DFT results

Formula, Symmetry, System, Method, Remark, Result
"Mg-doped GaN (P63mc, 6.25% of Ga sites substituted, 2.7×10²¹ cm⁻³)", -, "non-SOC calculation, ordered array of neutral impurities, host at its undoped r2SCAN lattice constants", LAK on r2SCAN geometries, not checked against measurements, "shift of the valence band maximum on doping, referenced to the host atomic cores 0.103 eV; valence-band-edge spectral weight after doping 82 %; Mg-projected weight of the valence-band edge 1.1 %; valence band edge spin splitting (minority minus majority) 0.117 eV; host-core-aligned shift of the conduction band minimum (CBM) with doping 0.180 eV; Bloch character retained by the conduction band edge 97 %"
zirconium silicide (ZrSi2), "Cmcm, No. 63", "Zr lattice sites left vacant at random, 18% of Zr sites, equivalent to 5.9 per 100 total lattice sites", DFT-PBEsol, -, typical spacing from one zirconium atom to the closest other zirconium atom 3.45 angstrom; typical separation of Zr from its nearest Si neighbour 2.66 angstrom; typical spacing from one silicon atom to the closest other silicon atom 2.47 angstrom